Calculated properties

compound  space group  functional  remark  net spin moment [μB per atom]
monoclinic Li2MoO4·H2O  #4  GGA-PBEsol  -  0.00
LaNi2H6  P6/mmm  r²SCAN  -  0.00
tetragonal K2HgF4  #139  r2SCAN+rVV10  -  0.00
cubic LiSn4Se8  #216  r2SCAN+rVV10  -  0.00
tetragonal LaHoO2Te  #107  r²SCAN  4f moments left out  0.00
tetragonal Li2ReRuP2  #115  r²SCAN  -  0.00
rhombohedral BaPtS6  #148  r²SCAN  -  0.00
monoclinic CuF2  -  r2SCAN+rVV10  -  0.00
orthorhombic Tl2MoO4  #19  r2SCAN+rVV10  -  0.00
Mo2N  Pnnm  GGA-PBEsol  -  0.00
As2S3  Cmc21  r2SCAN+rVV10  -  0.00
ThSb3  P4/nmm  r2SCAN+rVV10  -  0.00
monoclinic Ge(NH3)Br2  #8  r2SCAN+D4  -  0.00
cubic Mo2Cu3Ga8  #220  r²SCAN  -  0.00
hexagonal Na4Al3Si3O12Cl  #173  r²SCAN  -  0.00
cubic PtCdSn  #216  BEEF-vdW  -  0.00
monoclinic CaMg3GeN4  #8  HSE06  -  0.00
monoclinic In3Si2H2S3  #11  r2SCAN+rVV10  -  0.00
monoclinic AsPS3  #5  r2SCAN+D4  -  0.00
Cs2U2O7  C2/m  GGA-PBEsol  -  0.00
orthorhombic Ca3B2N3  #65  r²SCAN  -  0.00
monoclinic RbPS2Cl2  #15  r2SCAN+rVV10  -  0.00
monoclinic Cs2SrGeO4  #11  r²SCAN  -  0.00
BaPt2Sb2  P4/nmm  r2SCAN+rVV10  -  0.00